Formula, Case, Functional, Remark, Slope of migration energy vs. tensile biaxial strain in the (001) plane [meV/%], "Minimum strain derivative of the migration barrier over orientations, uniaxial stress along [100] (tensile strain positive) [meV/%]", "Largest (most positive) strain coefficient of the migration energy among orientations, under uniaxial tension along [100] [meV/%]"
4H-SiC, "diffusion of the Sn_Si-v_Si complex, path: the lowest for long-range travel within one plane, charge -2", HSE06, a rival form or path lies close; the supercell may bias an open shell's anisotropy; not checked against measurements, 31, -83, 185